{"compound": "monoclinic Si5Sn2", "space_group": "#12", "system": "bismuth at the silicon position (Bi_Si) (site 2 of 5), sublattice concentration 1/30", "method": "LDA", "calculated HOMO-LUMO energy gap ΔE_HL [eV]": 0.000}
{"compound": "trigonal ordered Cd0.25Zn0.75S0.75Te0.25", "space_group": "#156", "system": "aluminum at the cadmium position (Al_Cd) (next to 1 S and 3 Te), sublattice concentration 1/6", "method": "HSE06", "calculated HOMO-LUMO energy gap ΔE_HL [eV]": 0.000}
{"compound": "tetragonal Cu2HgSnTe4", "space_group": "#121", "system": "molybdenum at the tin position (Mo_Sn), sublattice concentration 1/4", "method": "HSE06", "calculated HOMO-LUMO energy gap ΔE_HL [eV]": 0.000}
{"compound": "rhombohedral ordered CdS0.75Se0.125Te0.125", "space_group": "#160", "system": "neutral native tellurium interstitial (Te_i), calculated in a cell of 48 atoms", "method": "PBEsol", "calculated HOMO-LUMO energy gap ΔE_HL [eV]": 0.130}
{"compound": "LiTaRuSi", "space_group": "F-43m", "system": "neutral Si vacancy, 32-atom cell", "method": "PBEsol", "calculated HOMO-LUMO energy gap ΔE_HL [eV]": 0.000}
{"compound": "monoclinic AsLiSSe", "space_group": "#8", "system": "silicon at the arsenic position (Si_As), Si doping level: 12.5%", "method": "LDA", "calculated HOMO-LUMO energy gap ΔE_HL [eV]": 0.000}
{"compound": "rhombohedral ordered Sn0.0625Ge0.875Si0.0625", "space_group": "#160", "system": "neutral vacancy on the germanium sublattice (V_Ge) (site 1 of 14), calculated in a cell of 48 atoms", "method": "GFN1-xTB (tight binding)", "calculated HOMO-LUMO energy gap ΔE_HL [eV]": 0.000}
{"compound": "orthorhombic In2NP", "space_group": "#25", "system": "neutral native indium interstitial (In_i), calculated in a cell of 24 atoms", "method": "HSE06", "calculated HOMO-LUMO energy gap ΔE_HL [eV]": 0.000}
{"compound": "monoclinic Nb5P6Ta", "space_group": "#5", "system": "neutral vacancy on the phosphorus sublattice (V_P) (site 2 of 4), calculated in a cell of 36 atoms", "method": "r²SCAN", "calculated HOMO-LUMO energy gap ΔE_HL [eV]": 0.000}
{"compound": "monoclinic ordered Sn0.5Ge0.5Se0.5Te0.5", "space_group": "#9", "system": "bismuth at the tin position (Bi_Sn), sublattice concentration 1/8", "method": "HSE06", "calculated HOMO-LUMO energy gap ΔE_HL [eV]": 0.000}
{"compound": "MgZnSnO4", "space_group": "Cm", "system": "F substituting for O (site 5 of 6), 1 in 16", "method": "HSE06", "calculated HOMO-LUMO energy gap ΔE_HL [eV]": 0.000}
{"compound": "RbMo3S3", "space_group": "P63/m", "system": "K substituting for Rb, 1 in 4", "method": "PBEsol", "calculated HOMO-LUMO energy gap ΔE_HL [eV]": 0.000}